Within HSE06, CsAsSO$_6$ (space group #11) is found to have a computed smallest direct gap of 5.13 eV.
Within r2SCAN, YTh$_2$Ni$_3$Al$_3$ (space group #38) (NM calculation) is found to have a K$_0$ of 104 GPa.
Within r2SCAN, SrMgSiO$_4$ (space group #19) is found to have a volume per atom of 12.3 Å³/atom.
ErMg$_2$ (space group #139) was studied in PBE, where its shear elastic modulus equals 22 GPa and its Young's modulus equals 56 GPa.
Within r²SCAN+rVV10, AgAsCl (space group P-3m1) is found to have a density of 5.09 g/cm3 and a crystal binding energy relative to isolated atoms of 2.86 eV/atom.
Within r²SCAN+rVV10, Li$_3$ScCl$_6$ (space group #5) is found to have a net magnetization of 0.00 Bohr magnetons per atom.
KSc$_2$InSe$_4$ (space group #10) was studied in HSE06, where its computed energy band gap equals 1.05 eV.
TlCo2SbO6 (space group P-6c2) (no spin) was studied in r2SCAN, where its density equals 6.09 g/cm3 and its crystal binding energy relative to isolated atoms equals 4.44 eV/atom.
Within r²SCAN+D4, Ge$_3$Te$_2$Se (space group #8) is found to have a density of 5.76 g/cm3 and an energy relative to competing phases of 36 meV per atom.
Within PBE, K$_4$TiS$_4$ (space group #114) (NM calculation) is found to have a volume per atom of 30.8 Å³/atom.
Ruddlesden–Popper Ba$_3$Zr$_2$O$_7$ was studied in r²SCAN+rVV10, where its density equals 6.14 g/cm3, its energy relative to competing phases equals -1 meV per atom and its crystal binding energy relative to isolated atoms equals 6.76 eV/atom.
Within r2SCAN, GdCuSi (space group #194) is found to have a density of 7.21 g/cm3, an energy relative to competing phases of -55 meV per atom, a crystal binding energy relative to isolated atoms of 4.88 eV/atom and a density of states at the Fermi energy of 0.46 per eV per atom.